Calculated properties

PBEsol predicts that a tin dopant on a germanium site (Sn_Ge) in Cu₇Ge [Fm3̄m, #225] (1 in 4) has a substitution energy of 0.35 eV. r2SCAN predicts that a magnesium dopant on a lithium site (Mg_Li) (next to 3 Bi) in Li₂Ba₂SbBi [P6̄m2, #187] (1 in 8) has a lattice parameter along the a axis of 4.968 angstrom, a c of 9.273 angstrom, a mean dopant–neighbour distance over the 3 closest atoms of 2.899 angstrom and a volumetric strain based on volume per atom of 0.516 %. r²SCAN+SOC predicts that neutral palladium on the platinum site (Pd_Pt) (site 5 of 5) in PdPt₁₄Ru [P4/mmm, #123] (32-atom cell) has an electronic density of states near the Fermi level (within about 0.4 eV) of 1.345 states/eV per atom. HSE06 predicts that Co₂La₂Mg [P4/mbm, #127] has a computed energy band gap of 0.00 eV. r2SCAN predicts that a neutral aluminum interstitial (Alᵢ) in Al₃NiSr₃Ge₂ [P31m, #157] (27-atom cell, from the pure elements) has a defect formation energy of 0.19 eV. N12 predicts that W substituting for Mo in HfZrMoN3 [P63mc] (1 in 8) (remark: doubtful: it includes the strain energy of another functional's geometry) has a substitution energy of 0.18 eV. PBEsol gives a (100) slab of CuBaBSe₃ [C2/m, #12] (10.3 Å film) a nearest-neighbor distance averaged over all atoms of 2.230 angstrom, a separation of the film's two opposite outermost atomic planes of 9.964 angstrom and a shortest interatomic distance d_min of 1.900 angstrom. HSE06 gives a neutral nickel interstitial (Niᵢ) in Al₄NiRh₂ [R3̄m, #166] (28-atom cell, from the pure elements) (remark: doubtful: it includes the strain energy of another functional's geometry) a defect formation energy of -1.23 eV. TASK predicts that Ir2Ni5Ga [Fmmm] has an electronic density of states near the Fermi level (within about 0.4 eV) of 1.245 states/eV per atom. r2SCAN predicts that BeMg3S4 [I-42m] has a hole effective mass (harmonic mean over directions) of 0.677 m_0. HSE06 predicts that Ge substituting for As (next to 4 Al) in InAl3As2Sb2 [P3m1] (1 in 8) (remark: doubtful: it includes the strain energy of another functional's geometry) has a substitution energy of 1.39 eV. PBEsol gives Ti₃NbHfC₅ [I4mm, #107] an enthalpy of formation of -0.87 eV per atom. MS1 gives a (110) slab of α-CeC₂ (7.9 Å film) a vacuum work function of 2.52 eV. In experiments on CeC2 (I4/mmm), the work function is 2.49 eV. SOGGA gives a (001) slab of Nb₈Ta₃ [C2/m, #12] (18.6 Å film) a vacuum work function of 3.81 eV. HISS predicts that Rh3NiAl4 [P4/mmm] has an electronic density of states near the Fermi level (within about 0.4 eV) of 0.233 states/eV per atom. LAK predicts that ordered PbSe₀.₃₇₅Te₀.₆₂₅ [P2/m, #10] has a hole effective mass (harmonic mean over directions) of 0.164 m_0 and a median energy of optical transitions of 2.575 eV. PBEsol predicts that a (111) slab of vacancy-ordered double perovskite ZrRb₂Cl₆ [Fm3̄m, #225] (11.7 Å film) has an electron affinity of 3.29 eV. PBEsol predicts that GaCuY₂ [P4/mmm, #123] has a mean atomic volume of 21.1 Å^3/atom. HSE06 predicts that a neutral vacant zirconium site (Va_Zr) (next to 12 Cr and 4 Zr) in AlCr₈Zr₃ [P3m1, #156] (36-atom cell) has an electronic density of states near the Fermi level (within about 0.4 eV) of 0.749 states/eV per atom. r2SCAN gives the (100) surface of CuAl2AsSe2 [I-4m2] (9.9 Å film) a computed energy band gap of 0.00 eV. r2SCAN predicts that a neutral vacant mercury site (Va_Hg) (site 2 of 2) in ordered Cd₀.₂₅Hg₀.₇₅Te [P4̄m2, #115] (32-atom cell) has a mean outward NN displacement Δr around the defect of -0.274 angstrom and a maximum host-atom displacement Δr_max of 0.277 angstrom. PBEsol+SOC predicts that a neutral vacant molybdenum site (Va_Mo) in B2 W₀.₅Mo₀.₅ (32-atom cell, Mo-rich) (remark: doubtful) has a defect formation energy of 3.38 eV. PBEsol+DMFT predicts that CoKRb₂H₆ [Fm3̄m, #225] has a largest long-lived d-shell local moment in the paramagnetic state of 0.000 μB and a maximum instantaneous local moment of a d shell of 1.184 μB. PET-OMat-S (machine-learned potential) gives neutral copper on the germanium site (Cu_Ge) in Cu₅Ge [C2/m, #12] (36-atom cell, Cu-rich) a defect formation energy of -0.03 eV. HSE06 gives the (11-20) surface of Mg2Cd3STe4 [R3m] (6.7 Å film) an electron affinity of 3.31 eV. HSE06 predicts that the (100) surface of ScCoH3 [Cmcm] (3.4 Å film) has a magnetic moment per atom of 0.20 μB/atom. PBEsol gives a (001) slab of Zn₂Ti₃O [P4₁32, #213] (10.1 Å film) a vacuum work function of 3.75 eV. r2SCAN gives a (010) slab of NiSr₂Ge₂ [C2/m, #12] (4.3 Å film) a specific surface energy of 0.70 J/m². r2SCAN gives a sheet of Sn3Se3S an E_vac − E_VBM of 5.11 eV. LDA gives a (100) slab of AlIn₃ScN₅ [Imm2, #44] (3.4 Å film) (remark: doubtful: it includes the strain energy of another functional's geometry) a specific surface energy of 1.25 J/m². r2SCAN predicts that a zinc dopant on an aluminum site (Zn_Al) (next to 6 Al, 2 Cu, 1 Mo and 3 W) in Al₁₀Cu₂MoW₃ [P4/mmm, #123] (1 in 20) has an electronic density of states near the Fermi level (within about 0.4 eV) of 0.167 states/eV per atom. HSE06 gives a (112̄0) slab of Ca₃N₂ [P3̄m1, #164] (5.8 Å film) a nearest-neighbor distance averaged over all atoms of 2.295 angstrom, a separation of the film's two opposite outermost atomic planes of 4.259 angstrom and a shortest interatomic distance d_min of 2.218 angstrom.